With r2SCAN meta-GGA, we obtain for La₂Ir₃Ga (space group R3̄m, No. 166) an interband ε_2 at 0.5 eV of 50, an interband ε_2 at 0.75 eV of 42, an interband ε_2 at 1 eV of 38, an interband ε_2 at 1.25 eV of 32, an interband ε_2 at 1.5 eV of 31 and an interband ε_2 at 2 eV of 21.

Calculations on Hf₂MnSi₂ (space group P4/mbm, No. 127) with r2SCAN meta-GGA yield an interband ε_2 at 3 eV of 13 and an interband ε_2 at 5 eV of 9.8.

Calculations on Mg₃Pd₂Ag₃ (space group P6̄2m, No. 189) with r2SCAN meta-GGA yield an interband ε_2 at 3 eV of 6.7 and an interband ε_2 at 5 eV of 3.2.

Calculations on Zr₇Bi₂ (space group P6̄2m, No. 189) with r2SCAN meta-GGA yield an interband ε_2 at 3 eV of 15 and an interband ε_2 at 5 eV of 11.

Calculations on YPtGa₅ (space group P4/mmm, No. 123) with r2SCAN meta-GGA yield an interband ε_2 at 3 eV of 16 and an interband ε_2 at 5 eV of 9.3.

With r2SCAN meta-GGA, we obtain for Au₄GaAl (space group P4/mmm, No. 123) an interband ε_2 at 0.5 eV of 80, an interband ε_2 at 0.75 eV of 43, an interband ε_2 at 1 eV of 41, an interband ε_2 at 1.25 eV of 33, an interband ε_2 at 1.5 eV of 20 and an interband ε_2 at 2 eV of 17.

With r2SCAN meta-GGA, we obtain for Mg₁₄GaBi (space group P6̄m2, No. 187) an interband ε_2 at 0.5 eV of 169, an interband ε_2 at 0.75 eV of 104, an interband ε_2 at 1 eV of 73, an interband ε_2 at 1.25 eV of 51, an interband ε_2 at 1.5 eV of 42 and an interband ε_2 at 2 eV of 18.

Calculations on Pd₈AgZn₂ (space group C2/m, No. 12) with r2SCAN meta-GGA yield an interband ε_2 at 0.5 eV of 88, an interband ε_2 at 0.75 eV of 65, an interband ε_2 at 1 eV of 51, an interband ε_2 at 1.25 eV of 34, an interband ε_2 at 1.5 eV of 27 and an interband ε_2 at 2 eV of 18.